Simulation summary

[r²SCAN0] fluorite-type F₂Mg: formation energy = -3.77 eV/atom; vs measured: F2Mg (sellaite, P42/mnm): formation enthalpy = -1102 kJ/mol (298 K)
[r²SCAN+rVV10] Au₃BaNaSb₂ (space group R3̄m): formation energy = -0.57 eV/atom
[r²SCAN] PdSnU (space group P6₃/mmc): formation energy = -0.55 eV/atom
[r²SCAN+rVV10] CaPt2P2 (space group I4/mmm): formation energy = -0.82 eV/atom
[r²SCAN] B₄CLaMn (space group Cmmm): formation energy = -0.36 eV/atom
[HSEsol] BCu₂H₃S₄ (space group P1): formation energy = -0.35 eV/atom
[r²SCAN] Al₃PSe₃ (space group Pc): formation energy = -0.93 eV/atom
[r²SCAN] RhOsO4 (space group Cmmm): formation energy = -1.11 eV/atom
[r²SCAN] B₄Fe₄La (space group P4₂/n): formation energy = -0.25 eV/atom
[r²SCAN] Co₂CsF₇ (space group P4/mbm): formation energy = -2.35 eV/atom
[r²SCAN] AgCF₃O₃S (space group R3): formation energy = -1.29 eV/atom
[r²SCAN+U] CrLa₂O₅ (space group Pnma): formation energy = -3.21 eV/atom